DFT results

[HSE06@PBE] BiAsO4 in I-4: computed band-gap energy = 4.57 eV
[GGA-PBE] ZrSi3O8 in No. 143, uniaxially strained by +0.8% along [0001]: strain energy = 0.463 meV/atom, uniaxial stress (tension positive) = 1.059 GPa
[GGA-PBEsol] ZrRu6Ge3Si3 in No. 187: volume = 14.7 Å3/atom
[r²SCAN] TlSe in No. 140, fixed TlTe cell (remark: doubtful): D(E) averaged from about 0.4 eV below to about 0.4 eV above EF = 0.341 states/eV per atom
[RPBE] MnFeBr4, sheet: density of states at the Fermi level = 0.840 states/eV per atom, near-EF spin polarization = -100 %, largest local spin magnetic moment μ_spin = 4.355 μB
[GGA-PBE] Mg2TiGeO6 in No. 146, (0001) in-plane biaxial strain of +1%, no out-of-plane cell relaxation (remark: doubtful): hole effective mass (harmonic mean over directions) = 1.652 mₑ
[GGA-PBE] YMn2Ge2C in No. 123, sheared by +2.25% between the [100] and [001] axes: average nearest-neighbour interatomic distance = 2.250 Å, min. Mn–1NN distance = 1.958 Å, longest Mn–neighbour distance in the first coordination sphere = 1.959 Å
[PBE+D3(BJ)] NaSn2 in No. 139: D(E) averaged from about 0.2 eV below to about 0.2 eV above EF = 0.459 states/eV per atom, Fermi velocity averaged over the Fermi surface = 8.286 10⁵ m/s
[GGA-PBEsol] Co3Ni3Cd2N2 in No. 47, uniaxially strained by +4.5% along [100]: magnetization M = 0.35 μ_B/atom
[r²SCAN] TaW2N3 in No. 155, (0001) in-plane biaxial strain of +3%, no out-of-plane cell relaxation: D(E) averaged from about 0.2 eV below to about 0.2 eV above EF = 0.489 states/eV per atom, strain energy = 45.91 meV/atom, mean biaxial stress (tension positive) = 22.07 GPa
[WC] wurtzite MgO in P63mc, at 6 GPa: CBM effective mass = 0.36 mₑ
[PBE+D3(BJ)] SbB3N4 in No. 25: ρ_calc = 3.400 g/cm³, average nearest-neighbour interatomic distance = 1.473 Å, a-axis length = 2.663 Å, unit-cell edge length b = 6.341 Å, unit-cell parameter c = 6.081 Å, ⟨dNN⟩ (Sb site, 3-fold coordination) = 2.182 Å
[revPBE] CoNiSi4 in No. 166, (10-10) in-plane biaxial strain of +1%, no out-of-plane cell relaxation: D(E) averaged from about 0.2 eV below to about 0.2 eV above EF = 0.188 states/eV per atom
[MACE-MPA-0 (machine-learned potential)] Ti2CoNi3Si6 in No. 38, uniaxially strained by +2% along [001] (remark: doubtful: it relaxed to a cell whose proportions differ from the given one's by over 8%): strain energy = 2.147 meV/atom, uniaxial stress (tension positive) = 2.565 GPa
[LAK] GaSb in No. 205: D(E) averaged from about 0.4 eV below to about 0.4 eV above EF = 0.100 states/eV per atom
[r²SCAN] ordered W0.5Mo0.5S2 in No. 6: D(E) averaged from about 0.4 eV below to about 0.4 eV above EF = 0.282 states/eV per atom